DFT results

Q: What does MS2 give for Fe4Co8SiGe3 (Pm-3m) (remark: doubtful: it includes the strain energy of another functional's geometry)?
A: The energy of mixing from FeCo2Ge and FeCo2Si in the Fm-3m structure is 1.400 meV/atom.

Q: What does optPBE-vdW give for the (10-10) surface plane of BaCa6 (R-3) (4.7 Å thick layer) (remark: doubtful: it includes the strain energy of another functional's geometry)?
A: The surface energy is 0.5 J/m².

Q: What does DFT (LDA) give for the (110) surface of CaYCu2Ga4 (Amm2) (8.9 Å film) (remark: doubtful: it includes the strain energy of another functional's geometry)?
A: The surface energy is 1.6 J/m².

Task: estimate the sX-LDA result for the (010) surface of BeHgZnTe3 (Imm2) (8.5 Å film).
Answer: ionization potential 5.5 eV

Q: What does r²SCAN+SOC give for the (110) surface plane of CaMgAuIn (C2/m) (8.2 Å thick layer)?
A: The density of states within about 0.2 eV of the Fermi level is 0.634 states/eV per atom.

Task: estimate the DFT-r2SCAN result for the (11-20) surface of PdGaO2 (R-3m) (8.8 Å film).
Answer: surface energy 1.4 J/m²

Task: estimate the r²SCAN+D3(BJ)-ATM+SOC result for Cl substituting for S (site 6 of 6) in Mo3ReS6Te2 (P1) (1 in 12).
Answer: density of states within about 0.4 eV of the Fermi level 0.212 states/eV per atom

Q: What does DFT-PBEsol give for a neutral Te-on-Sn antisite (next to 6 Se) in AgSn2TeSe3 (R-3m) (28-atom cell, from the pure elements)?
A: The formation energy is 1.2 eV.

Task: estimate the DFT-r2SCAN result for the neutral yttrium vacancy (V_Y) in Y6In2CO (Fm-3m) (supercell size: 30 atoms, reference: pure elements).
Answer: formation energy 2.1 eV

Q: What does GAM give for In substituting for Al (next to 9 Al and 3 Cu) in Ti4CuAl3 (P3m1) (1 in 12)?
A: The substitution energy is 0.7 eV.

Q: What does DFT-PBEsol give for the (100) surface of Ga6PAs5 (C2) (11.9 Å film)?
A: The electron affinity is 4.1 eV.

Task: estimate the DFT-PBEsol result for the neutral gallium vacancy (V_Ga) (next to 4 Au and 8 Rh) in FeRh4AuGa2 (P4/mmm) (periodic cell with 32 atoms) (remark: doubtful).
Answer: net spin moment of the cell 16.59 μB

Task: estimate the BEEF-vdW result for oxygen-site sulfur (S_O) (site 1 of 3) in Rb2NaMnO4 (P21/m) (substituted fraction x = 1/16) (remark: doubtful: it includes the strain energy of another functional's geometry).
Answer: substitution energy 1.9 eV

Task: estimate the PET-OMat-S (machine-learned potential) result for SmAgPb (P63mc).
Answer: formation energy -0.5 eV per atom

Q: What does DFT (LDA) give for As substituting for P in NaAlPO4F (C2/c) (1 in 4) (remark: doubtful: it includes the strain energy of another functional's geometry)?
A: The substitution energy is 4.1 eV.

Q: What does DFT-HSE06 give for the (11-20) surface plane of Mn3Co3Si2 (R3m) (3.9 Å thick layer)?
A: The work function is 3.9 eV.